First-principles data

According to LAK ΔSCF on r²SCAN geometries, an In atom (neighbours O at 2.11, 2.20, 2.21, 2.25 and 2.40 Å; H at 1.85 Å; nearest metal Ga at 3.16 Å; 1.85 Å from the defect) at interstitial H (charge -1; as H on metal; nearest metals In at 1.8 Å, In at 1.9 Å, In at 2.7 Å, In at 3.0 Å and Zn at 3.2 Å) in amorphous In-Ga-Zn-O (In:Ga:Zn = 3:2:1) (remark: not checked against measurements; a learned potential made the glass; usually not the lowest form at this charge; without the cell's charged background, about 0.2 eV higher per unit of positive charge) has an In 3d core-level binding energy shift relative to the In average in the defect-free film of -0.18 eV. According to HSE06, an Al vacancy near the Si3N4/Al0.25Ga0.75N interface, polar faces of Al0.25Ga0.75N (5.8 Å into the Al0.25Ga0.75N from interface 1, the metal face, (0001), of Al0.25Ga0.75N against Si3N4, at a site bonded to 4 N) (remark: one site in one model; this method missed its lab check) has an isotropic 14N hyperfine splitting constant of the atom bearing the most spin density, in the -1 charge state of 18.9 MHz. At the PBE0-D3(BJ) on r²SCAN+rVV10 geometries level, the reaction Zr-O + HCl → Zr-Cl + H-O of one molecule with one Zr-O bond in Zr2Al2O7 (amorphous) (at one 2.17 Å bond picked for a low transition state and for a low product, with the attacked Zr bonded to 7 O, and the leaving O to 1 Al and 2 Zr at angles of 99° and 138° to the bond) (remark: a learned potential made the glass) shows a calculated zone-centre energy gap of the cell prior to the molecule's arrival of 5.81 eV. According to HSE06, oxygen-vacancy–nitrogen complex near the interface of an amorphous HfO2 film on amorphous InGa3Zn2O8 (1.4 Å into the amorphous InGa3Zn2O8 from interface 1) (remark: one site in one model; this method missed its lab check) has an isotropic 14N hyperfine splitting constant of the atom bearing the most spin density, in the 0 charge state of 25.4 MHz. According to r²SCAN, a substitutional Sr impurity at the Al site (Sr_Al) in AlN (net spin 2 μB at charge +1 and 1 μB at charge 0) (remark: this method missed its lab check) has a (+/0) thermodynamic transition level above the valence band edge of 0.29 eV and a donor ionization energy (+/0) of 4.62 eV. According to rev-vdW-DF2, the elementary step HCOOH* → HCO* + OH* on Mo(110) at an O precoverage of 6.2 nm⁻² (1.12 nm² cell) (remark: this method missed its lab check on clean surfaces' barriers; the layer rearranges into a higher form than its reference, and a lower one may exist) has an ETS − EIS, with the adsorbed reactant as initial state of 0.33 eV, a reverse reaction barrier with respect to separately adsorbed products of 1.65 eV and a transition-state destabilisation relative to the clean surface, both energies referenced to the gas (positive = less stable) of 0.47 eV. According to ωB97M-V/C-PCM//B3LYP-D4, the aqueous reaction in which NH3 breaks the Sn-O bond of the Sn(CH3)(OH)2-OSn(OH)2CH3 cluster (a model for a tin-oxo metal oxide resist) (3 further explicit waters, etchant at 1 mol/L, a path on which the metal first binds the new group) (remark: this method missed its lab check; the metal has fewer neighbors than in many solids, so may react far more easily than its film; the metal may hold too few waters; ωB97M-V's barriers on metals are below measured ones; forms with a further bridge, which can be much lower, were left out) has a Gibbs free energy of activation ΔG‡ at 25 °C for the greatest climb from the reactants or any previously reached minimum of 26.1 kJ/mol and a lg(k/s⁻¹) per bond from Eyring theory at 25 °C and c(etchant) = 1 mol/L of 8.2. At the r²SCAN + harmonic transition-state theory level, B_i migration in Ta2AlC (space group P6_3/mmc) (at rest B takes a site of C and pushes that atom out, in the slowest direction, along [001]) (remark: not checked against measurements; the lowest interstitial has a host atom off its site, which may take a high barrier to reach; in the undisturbed crystal it would dissolve less, bind to vacancies more strongly and perhaps move faster; most of the impurity would be trapped at vacancies, so a measured diffusivity would be lower; reaching this path from the most stable site may cost more) shows a log₁₀[D(100 °C)/(m² s⁻¹)] of -66.8, a log₁₀[D(400 °C)/(m² s⁻¹)] of -39.6, a log₁₀[D(800 °C)/(m² s⁻¹)] of -27.0, an effective activation energy of diffusivity, −kB d(ln D)/d(1/T), at 400 °C of 4.52 eV and a base-10 logarithm of the Arrhenius prefactor for diffusion in m²/s at 400 °C of -5.8. According to B3LYP-D4/C-PCM, Si–O bond cleavage in Si(OH)F2-OSiH3 (a cluster model of SiO2) by OH⁻ in aqueous solution (2 further explicit waters, etchant at 1 mol/L, associative path) (remark: this method missed its lab check) has a Gibbs free energy increase at 25 °C between the two points that define the ωB97M-V barrier of 49.6 kJ/mol. According to RPBE ΔSCF on r²SCAN+rVV10 geometries, a surface Pd atom (bonded to 9 Pd, and to Si of the adsorbate; level with the adsorbate-free surface's top heavy atom) beside reacted SiH4 (split into SiH (on Pd) and 3 × H (on Pd)) on adsorbate-free Pd(111) (coverage 0.95 per nm²) (remark: its lab check passed, but had no case like this; other products may be lower) has a Pd 3d5/2 core-level binding energy relative to EF (calibrated against one experimental peak) of 335.84 eV and a palladium 3d5/2 core-electron binding energy shift (ΔCEBE) from the same level in the substrate of 0.75 eV. At the r²SCAN-D4/SMD//B3LYP-D4 level, Si-Br cleavage in Si(SiH3)3-Br by F⁻ (halogen-etched Si cluster model, aqueous) (2 further explicit waters, etchant at 1 mol/L, associative path) (remark: this method missed its lab check; no saddle was found, so a constrained structure stands in for it) shows a relative free energy of TS2 at 25 °C (Si-Br cleavage, separated reactants taken as zero) of -42.0 kJ/mol. At the r²SCAN+rVV10 level, the etch step (*CH2)SiF3 + HF(g) → *CH3 + SiF4(g) (HF breaking the last Si-C back bond) on OH-terminated SiO2(101) (α-cristobalite, single silanols, 4.9 OH nm⁻²) (1.63 nm² cell) (remark: this method missed its lab check on barriers) shows a barrier height ΔE‡ above the adsorbed pre-reaction complex of 1.82 eV, an ETS (relative to separated reactants) of 1.22 eV and a ΔE‡_rev (adsorbed products → TS) of 2.50 eV.